First-principles data

DFT-PBEsol run on orthorhombic Cd₄MgS₂Se₃ (No. 44), -1.5% isotropic strain within the (001) plane (remark: doubtful) finished: relative permittivity ε_r (electronic contribution, averaged over directions) = 6.601, long-wavelength index of refraction (isotropic average) = 2.569
DFT-r2SCAN run on Cs2RbKS2 (P-4m2) finished: relative permittivity ε_r (electronic contribution, averaged over directions) = 3.119, long-wavelength index of refraction (isotropic average) = 1.766, optical birefringence (extraordinary minus ordinary) = 0.000
DFT-PBEsol run on rock-salt BaO (No. 225), at a pressure of 8 GPa finished: relative permittivity ε_r (electronic contribution, averaged over directions) = 4.365, long-wavelength index of refraction (isotropic average) = 2.089, optical birefringence (extraordinary minus ordinary) = 0.000 [experimental value: BaO (Fm-3m) at ambient pressure: electronic permittivity = 4 (square of refractive index); BaO (cubic, Fm-3m) at ambient pressure: refractive index = 1.9841 (single crystal, at 589 nm, 298 K)]
DFT-PBEsol run on Cs5AuO2Te (P4/mmm) (remark: doubtful) finished: relative permittivity ε_r (electronic contribution, averaged over directions) = 3.821, long-wavelength index of refraction (isotropic average) = 1.955